Crystal	Symmetry	Functional	Result
P4S6	P21/m, no. 11	r2SCAN+rVV10	depth of the in-gap state of the self-trapped hole 0.60 eV; hole self-trapping energy 0.063 eV
potassium bismuth niobium oxide (KBi5Nb4O18)	Cm, no. 8	r2SCAN meta-GGA	depth of the in-gap state of the self-trapped hole 1.28 eV; hole self-trapping energy 0.496 eV
Sr2Hf3O8	C2/m	r2SCAN meta-GGA	depth of the in-gap state of the self-trapped hole 2.23 eV; hole self-trapping energy 0.792 eV
N2S3O5	P21/c, no. 14	r2SCAN+rVV10	depth of the in-gap state of the self-trapped hole 0.73 eV; hole self-trapping energy 0.281 eV
huntite-type YGa3(BO3)4	-	r2SCAN meta-GGA	depth of the in-gap state of the self-trapped hole 2.31 eV; hole self-trapping energy 0.857 eV
C4O2N10	P212121, no. 19	r2SCAN+rVV10	depth of the in-gap state of the self-trapped hole 0.35 eV; hole self-trapping energy 0.133 eV
Zr3GeO8	I-42m	r2SCAN meta-GGA	depth of the in-gap state of the self-trapped hole 1.36 eV; hole self-trapping energy 0.42 eV; depth of the self-trapped hole level on O 1.36 eV
zirconium tungsten oxide (ZrW2O8)	C2/c, no. 15	r2SCAN meta-GGA	depth of the in-gap state of the self-trapped hole 2.04 eV; hole self-trapping energy 0.66 eV
bismite (Bi2O3)	-	r2SCAN meta-GGA	depth of the in-gap state of the self-trapped hole 1.00 eV; hole self-trapping energy 0.26 eV
scandium titanium oxide (Sc2Ti2O7)	C2/m, no. 12	r2SCAN meta-GGA	depth of the in-gap state of the self-trapped hole 1.92 eV; hole self-trapping energy 0.69 eV
Al2TeS5	P1	r2SCAN+rVV10	depth of the in-gap state of the self-trapped hole 1.05 eV; hole self-trapping energy 0.36 eV
K3SbSe4	R3c, no. 161	r2SCAN meta-GGA	depth of the in-gap state of the self-trapped hole 0.85 eV; hole self-trapping energy 0.16 eV
MgTeO4	P2/c, no. 13	r2SCAN meta-GGA	depth of the in-gap state of the self-trapped hole 1.85 eV; hole self-trapping energy 0.70 eV
ReO2F3	Cmce	r2SCAN+rVV10	depth of the in-gap state of the self-trapped hole 2.06 eV; hole self-trapping energy 0.87 eV
Li13P4N10Br3	Fm-3m	r2SCAN meta-GGA	depth of the in-gap state of the self-trapped hole 1.55 eV; hole self-trapping energy 0.51 eV
Sr3(AsO4)2	R-3m, no. 166	r2SCAN meta-GGA	depth of the in-gap state of the self-trapped hole 2.97 eV; hole self-trapping energy 1.14 eV